## body-centered cubic tungsten
PET-OMat-S (machine-learned potential) results
shear modulus (Hill average): 141.7 GPa
Young's modulus (Hill average): 366.2 GPa
elastic constant C11: 490.4 GPa
elastic constant C12: 194.3 GPa
elastic constant C44: 137.7 GPa
Poisson's ratio (Hill average): 0.292
experimental value: shear modulus 157 GPa (polycrystal, 298 K, typical value, isotropic), Young's modulus 411 GPa (bcc), C11 501 GPa (bcc), C12 205 GPa (cubic, single crystal, 298 K, adiabatic), C44 151 GPa (bcc, single crystal, 298 K), Poisson's ratio 0.28 (bulk)